DFT results

## CaNi4Si2 (I4/mcm), (101) surface, 5.1 Å film
DFT (r2SCAN) results
remark: doubtful: the cells may differ in a second way, such as a distortion that only some of them made, so their differences needn't come from the stated change
DOS within ~0.2 eV of E<sub>F</sub>: 0.600 states/eV per atom

## MgPdRhSc, (110) surface slab, film thickness ~11 Å
DFT (LDA) results
DOS within ~0.2 eV of E<sub>F</sub>: 0.514 states/eV per atom

## B2 CaPd(1 1 0) surface, 12.3-Å-thick slab
r2SCAN-L results
remark: doubtful
DOS within ~0.2 eV of E<sub>F</sub>: 0.361 states/eV per atom

## tetragonal AlCrFe<sub>2</sub>(1 1 0) surface (P4/mmm), 5.9-Å-thick slab
DFT (PBEsol) results
remark: doubtful
DOS within ~0.2 eV of E<sub>F</sub>: 1.030 states/eV per atom
near-E<sub>F</sub> spin polarization: -49.74 %
largest local spin magnetic moment μ<sub>spin</sub>: 1.014 Bohr magnetons

## hexagonal FeSc<sub>6</sub>Se<sub>2</sub>(10-10) surface (P-62m), 6.3-Å-thick slab
vdW-DF3-opt2 results
DOS within ~0.2 eV of E<sub>F</sub>: 1.221 states/eV per atom

## tetragonal Ga<sub>2</sub>Ni<sub>5</sub>Si(1 0 0) surface (I4/mmm), 5.4-Å-thick slab
r2SCAN+rVV10 results
DOS within ~0.2 eV of E<sub>F</sub>: 0.775 states/eV per atom

## monoclinic NbW<sub>4</sub>(1 0 0) surface (C2/m), 13.0-Å-thick slab
HSE03 results
DOS within ~0.2 eV of E<sub>F</sub>: 0.487 states/eV per atom

## tetragonal Ca<sub>3</sub>Mg<sub>4</sub>Sc (P4/mmm)
MS-B86bl results
DOS within ~0.2 eV of E<sub>F</sub>: 0.854 states/eV per atom

## Au<sub>4</sub>BiPd<sub>4</sub>, (100) surface slab, ~9 Å thick, indexed on the ordered crystal's axes, outermost Au replaced by Cu
HISS results
DOS within ~0.2 eV of E<sub>F</sub>: 0.382 states/eV per atom

## cubic AgPdZn<sub>2</sub>(1 1 0) surface (Fm-3m), 4.3-Å-thick slab
DFT (r2SCAN) results
remark: doubtful
DOS within ~0.2 eV of E<sub>F</sub>: 0.287 states/eV per atom

## Ge<sub>2</sub>LaMgPd<sub>2</sub>, (10-10) surface slab, ~8 Å thick, indexed on the ordered crystal's axes, outermost Pd replaced by Ag
rev-vdW-DF2 results
remark: doubtful
DOS within ~0.2 eV of E<sub>F</sub>: 0.631 states/eV per atom

## rhombohedral Co<sub>2</sub>LaRu (R3m)
hybrid DFT (HSE06) results
DOS within ~0.2 eV of E<sub>F</sub>: 0.477 states/eV per atom
near-E<sub>F</sub> spin polarization: -7.59 %
largest local spin magnetic moment μ<sub>spin</sub>: 2.035 Bohr magnetons